GGA-PBE predicts that a La substitutional on Fe in R-phase BiFeO₃ (1 of 6 replaced) has a net spin moment of the cell of 5 μB and a largest spin moment on one atom of 3.828 μB. rev-vdW-DF2 predicts that a Sb substitutional on Se in hexagonal WMoS₂Se₂ [No. 187] (1 of 8 replaced) (remark: doubtful: the moment doesn't fit the electron count, so bands are partly filled on this k-mesh) has a net spin moment of the cell of 0.745 μB and a largest spin moment on one atom of 0.077 μB. HSE06 hybrid DFT gives a neutral vacant In site (next to 2 As and 2 P) in monoclinic In₃P₂As [No. 8] (cell size N_atoms = 30) (remark: doubtful) a net spin moment of the cell of 3 μB. GGA-PBE predicts that a neutral vacant P site (site 1 of 3) in tetragonal Li₃AgBe₄P₄ [No. 107] (cell size N_atoms = 24) has a net spin moment of the cell of 0.921 μB and a largest spin moment on one atom of 0.080 μB. GGA-PBEsol predicts that a neutral N interstitial in trigonal ScInN₂ [No. 156] (cell size N_atoms = 36) has a net spin moment of the cell of 1 μB and a largest spin moment on one atom of 0.241 μB. GGA-PBE gives a neutral Sn vacancy in a sheet of SnBiSbTe4 (28-atom cell) (remark: doubtful: the moment doesn't fit the electron count, so bands are partly filled on this k-mesh) a net spin moment of the cell of 1.9 μB and a largest spin moment on one atom of 0.059 μB. GGA-PBEsol gives a N substitutional on O in anti-CdCl2-type Cs₂O (doped with 8.33% nitrogen) a net spin moment of the cell of 0.999 μB and a largest spin moment on one atom of 0.595 μB. GGA-PBEsol predicts that neutral antisite As on the In sublattice (next to 1 As and 3 Sb) in CuPt-ordered In₂AsSb (cell size N_atoms = 28) (remark: doubtful) has a net spin moment of the cell of 0.429 μB and a largest spin moment on one atom of 0.047 μB. PW91 gives a neutral vacant Cl site (5-fold site) in Suzuki-type Li₆MgCl₈ (cell size N_atoms = 30) a net spin moment of the cell of 1 μB and a largest spin moment on one atom of 0.342 μB. HSE06 hybrid DFT gives a neutral vacant Nb site in monoclinic NbS₂Cl₂ [No. 12] (cell size N_atoms = 30) (remark: doubtful) a net spin moment of the cell of 1 μB. GGA-PBE predicts that a Cr substitutional on Mn (site 2 of 2) in rhombohedral MnZnSe₂ [No. 160] (doped with 12.5% chromium) has a net spin moment of the cell of 39 μB and a largest spin moment on one atom of 4.212 μB. PBE+D3(BJ) gives a Cl substitutional on Se (site 4 of 7) in trigonal Al₈Se₇S [No. 156] (1 of 28 replaced) (remark: doubtful: the moment doesn't fit the electron count, so bands are partly filled on this k-mesh) a net spin moment of the cell of 0.791 μB and a largest spin moment on one atom of 0.038 μB. r2SCAN+D3(BJ)-ATM predicts that a neutral O vacancy (4-fold site) in Ba2LaNbO6 [C2/m] (40-atom cell) (remark: doubtful: the moment doesn't fit the electron count, so bands are partly filled on this k-mesh) has a net spin moment of the cell of 1.111 μB and a largest spin moment on one atom of 0.102 μB. r2SCAN meta-GGA predicts that a neutral vacant Al site (site 1 of 4) in monoclinic ZnAl₆SiN₈ [No. 6] (cell size N_atoms = 32) has a net spin moment of the cell of 3 μB and a largest spin moment on one atom of 0.577 μB. GGA-PBEsol predicts that a neutral Sn vacancy (site 1 of 2) in Sn3GeO8 [Immm] (24-atom cell) has a net spin moment of the cell of 4 μB and a largest spin moment on one atom of 0.534 μB. r2SCAN meta-GGA predicts that a P substitutional on S (site 3 of 4) in trigonal HfZrS₄ [No. 164] (1 of 24 replaced) (remark: doubtful: the moment doesn't fit the electron count, so bands are partly filled on this k-mesh) has a net spin moment of the cell of 0.625 μB and a largest spin moment on one atom of 0.138 μB. LDA (VWN) predicts that a vanadium substitutional on Mo in a sheet of MoSe₂ (doped with 25% vanadium) (remark: doubtful) has a net spin moment of the cell of 0.500 μB and a largest spin moment on one atom of 0.217 μB. r2SCAN meta-GGA predicts that a neutral Se vacancy in MoSeTe [P-3m1] (under +1.2% of biaxial strain in the (0001) plane (on the ordered crystal's own axes), 24-atom cell) (remark: doubtful) has a net spin moment of the cell of 0.123 μB and a largest spin moment on one atom of 0.053 μB. PBEsol+U predicts that a La substitutional on Sr (12-fold site) in Ruddlesden–Popper Sr₃Ti₂O₇ [No. 139] (1 of 12 replaced) (remark: doubtful: the moment doesn't fit the electron count, so bands are partly filled on this k-mesh) has a net spin moment of the cell of 0.556 μB and a largest spin moment on one atom of 0.068 μB. AM05 predicts that neutral H in an interstitial position in orthorhombic WO₃ [No. 63] (cell size N_atoms = 32) has a net spin moment of the cell of 1 μB and a largest spin moment on one atom of 0.367 μB. GGA-PBEsol predicts that neutral antisite Se on the S sublattice in rhombohedral Mn₂SSe [No. 166] (cell size N_atoms = 28) has a net spin moment of the cell of 0.000 μB and a largest spin moment on one atom of 4.007 μB. PBE+D3(BJ) gives a Bi substitutional on S (site 1 of 4) in trigonal ZrSn₃S₄Se₄ [No. 156] (1 of 12 replaced) (remark: doubtful: the moment doesn't fit the electron count, so bands are partly filled on this k-mesh) a net spin moment of the cell of 0.712 μB and a largest spin moment on one atom of 0.082 μB. GGA-PBE predicts that a N substitutional on O (next to 2 Hf) in tetragonal HfZrO₄ [No. 115] (1 of 16 replaced) has a net spin moment of the cell of 1 μB. GGA-PBEsol gives Bi substituting for Ge in GeSiO4 [P21/c] (1 in 8) a net spin moment of the cell of 0.924 μB and a largest spin moment on one atom of 0.212 μB. GGA-PBEsol gives a neutral vacant Cl site in tetragonal K₂PdCl₄ [No. 123] (cell size N_atoms = 28) a net spin moment of the cell of 0.998 μB and a largest spin moment on one atom of 0.581 μB. GGA-PBEsol predicts that a neutral vacant Zr site in cubic Ba₂ZrTiO₆ [No. 225] (cell size N_atoms = 40) (remark: doubtful: the moment doesn't fit the electron count, so bands are partly filled on this k-mesh) has a net spin moment of the cell of 3.333 μB and a largest spin moment on one atom of 0.345 μB. revPBE gives a neutral Al vacancy in AlTaO4 [Pbcn] (48-atom cell) a net spin moment of the cell of 3 μB and a largest spin moment on one atom of 0.446 μB. SCAN gives a neutral vacant Sn site in monoclinic SnSi₂O₆ [No. 5] (cell size N_atoms = 36) a net spin moment of the cell of 4 μB and a largest spin moment on one atom of 0.730 μB. GGA-PBE predicts that an As substitutional on Te in a sheet of Sc₄SSe₃Te₂ (1 of 4 replaced) (remark: doubtful) has a net spin moment of the cell of 0.109 μB and a largest spin moment on one atom of 0.018 μB. AM05 gives a Cd substitutional on Ga (4-fold site) in monoclinic GaAlO₃ [No. 8] (1 of 6 replaced) a net spin moment of the cell of 1 μB and a largest spin moment on one atom of 0.186 μB. GGA-PBEsol predicts that a neutral Cs vacancy in CsGaS2-mC16 [C2/c] (32-atom cell) (remark: doubtful) has a net spin moment of the cell of 0.002 μB and a largest spin moment on one atom of 0.000 μB. r2SCAN meta-GGA gives a Br substitutional on S in tetragonal SrS₂ [No. 140] (1 of 16 replaced) (remark: doubtful) a net spin moment of the cell of 0.333 μB and a largest spin moment on one atom of 0.156 μB.